Calculated properties

With HSE, we obtain for hydrogen in an interstitial position paired with gold on a lattice site (H<sub>i</sub>–Au<sub>Si</sub>) in Si (charge -1, spin 1/2, about C1 symmetry, nucleus: Si with 3 Si at 2.32 to 2.35 Å, 1 Au at 2.45 Å and 1 H at 2.62 Å, with the most spin) a net spin within the atom's Voronoi cell of 0.216 electrons, a site-projected net spin of s character (PAW sphere) of 0.014 electrons, a p contribution to the site's PAW-sphere spin magnetisation of 0.084 electrons and a N<sub>d</sub>↑ − N<sub>d</sub>↓ in the atom's PAW sphere of 0.001 electrons.